Boltzmann equation in r²SCAN+rVV10 gives SnGeTe2 (space group R3m) a lattice thermal conductivity anisotropy ratio κ_max/κ_min at room temperature (BTE, r2SCAN) of 1.38, a worst-direction phonon thermal conductivity kph at room temperature (Boltzmann transport, r2SCAN) of 1.25 W/(m K), a r2SCAN BTE mode-averaged phonon linewidth normalized by frequency at room temperature of 2.50 % and an average lattice thermal conductivity at room temperature from the Boltzmann transport equation with r2SCAN of 1.57 W/(m K).
Boltzmann equation in r²SCAN+rVV10 gives AlSi8As (space group Pmn21) a lattice thermal conductivity anisotropy ratio κ_max/κ_min at room temperature (BTE, r2SCAN) of 1.98, a worst-direction phonon thermal conductivity kph at room temperature (Boltzmann transport, r2SCAN) of 33.84 W/(m K), a r2SCAN BTE mode-averaged phonon linewidth normalized by frequency at room temperature of 0.34 %, an average lattice thermal conductivity at room temperature from the Boltzmann transport equation with r2SCAN of 48.87 W/(m K) and an orientationally averaged lattice contribution to the thermal conductivity for a crystallite size of 20 nm at room temperature (vdW-corrected r2SCAN) of 7.19 W/(m K).